Simulation summary

Compound  Symmetry  Case  Functional  Remark  Result
α-gallium nitride  -  gallium–nitrogen divacancy (V(Ga)–V(N)), charge +1, spin 1/2, about C1 symmetry, nucleus: Ga with 4 N at 1.92 to 1.95 Å, 1.92 Å from the atom with the most spin  HSE06  -  e²qQ/h for ⁶⁹Ga -12.1 MHz; electric field gradient asymmetry parameter 0.21; Voronoi atomic spin population ρ -0.004 electrons; s-projected spin magnetization within the atom's PAW sphere -0.006 electrons; net p-electron spin within the atom's projector augmented-wave sphere -0.010 electrons; d-orbital spin population in the atom's PAW sphere 0.010 electrons
monoclinic gallium oxide  -  Cr on the Ga site, charge +2, spin 1/2, on the Ga site with 4 O at a mean 1.84 Å, about Cs symmetry, nucleus: Ga with 4 O at 1.82 to 1.92 Å, 3.06 Å from the atom with the most spin, mean of 2 alike  HSE06  -  e²qQ/h for ⁶⁹Ga 36.4 MHz; electric field gradient asymmetry parameter 0.61; Voronoi atomic spin population ρ 0.005 electrons; s-projected spin magnetization within the atom's PAW sphere 0.002 electrons; net p-electron spin within the atom's projector augmented-wave sphere 0.004 electrons; d-orbital spin population in the atom's PAW sphere 0.001 electrons
IGZO  #10  gallium–oxygen divacancy (V(Ga)–V(O)), Ga and Zn ordered in rows, charge 0, spin 1/2, on the O site with 2 Ga and 2 Zn at a mean 1.99 Å, about C1 symmetry, nucleus: Ga with 5 O at 1.87 to 2.17 Å, 1.88 Å from the atom with the most spin  r²SCAN on HSE06 geometries  the sign means little, as η is near 1  e²qQ/h for ⁶⁹Ga 6.97 MHz